[r²SCAN] extra H atom at an interstitial site near the amorphous HfO2/amorphous InGaZn4O7 interface, 4.7 Å into the amorphous HfO2 from interface 1, bonded to 1 O at charge +1, bonded to 3 Hf at charge -1 (remark: one site in one model; one charge is only metastable; the same calculation in HSE06 missed its lab check): transition level above valence band of amorphous InGaZn4O7 (+1/-1) = 3.05 eV
[HISS] extra O atom at an interstitial site near the amorphous Al2O3/amorphous InGaZn4O7 interface, 0.6 Å into the amorphous InGaZn4O7 from interface 2, bonded to 1 In + 1 O + 1 Zn at charge 0, bonded to 1 Al + 2 In + 1 Zn at charge -2 (remark: one site in one model; a metastable level in HSE06; the glass itself may hold the carrier; not converged with the cell's size; the same calculation in HSE06 missed its lab check): transition level above valence band of amorphous InGaZn4O7 (0/-1) = 2.48 eV